DFT results

According to PBE, ZrO2 (P42/nmc) (-1.2% biaxial strain in the (001) plane) has a lowest optical-branch frequency at the BZ center (negative for an imaginary mode) of 98.08 cm^-1.
According to PET-OMat-S (machine-learned potential), a sheet of FeSe (both in-plane lattice constants changed by +3%) has a lowest optical-branch frequency at the BZ center (negative for an imaginary mode) of 125.2 cm^-1.
According to PET-OMat-S (machine-learned potential), InGaSb2 (P3m1) (-2% biaxial strain parallel to (0001)) has a lowest optical-branch frequency at the BZ center (negative for an imaginary mode) of 29.83 cm^-1.
According to LDA, V2CN (P4/mmm) (-2.4% biaxial strain parallel to (110), zero out-of-plane strain) has a lowest optical-branch frequency at the BZ center (negative for an imaginary mode) of 195.3 cm^-1.
At the PET-MAD-S 1.6+D3(BJ) (machine-learned potential) level, BiSbSeTe2 (R3m) (at 3 GPa) shows a lowest optical-branch frequency at the BZ center (negative for an imaginary mode) of 46.73 cm^-1.
According to MACE-MPA-0 (machine-learned potential), CaPbZr2O6 (Pmm2) has a lowest optical-branch frequency at the BZ center (negative for an imaginary mode) of 36.26 cm^-1.
According to MACE-MPA-0 (machine-learned potential), LiInTe2 (R3m) has a lowest optical-branch frequency at the BZ center (negative for an imaginary mode) of 37.03 cm^-1.
According to SevenNet-0+D3(BJ) (machine-learned potential), In2GaAlO6 (R3) has a lowest optical-branch frequency at the BZ center (negative for an imaginary mode) of 132.2 cm^-1.
According to PBEsol, Ga2AsCl (Pmn21) has a lowest optical-branch frequency at the BZ center (negative for an imaginary mode) of 46.47 cm^-1.
At the GFN1-xTB (tight binding) level, GeSi2 (P-3m1) (-1% biaxial strain parallel to (0001)) shows a lowest optical-branch frequency at the BZ center (negative for an imaginary mode) of 59.68 cm^-1.
According to PBE, NaLaTi2O6 (P4/mmm) has a lowest optical-branch frequency at the BZ center (negative for an imaginary mode) of -67.35 cm^-1.
At the EAM (force field) level, hexagonal close-packed Al (shear strain of +1.5% between the [1-100] and [11-20] directions) shows a lowest optical-branch frequency at the BZ center (negative for an imaginary mode) of 129.1 cm^-1.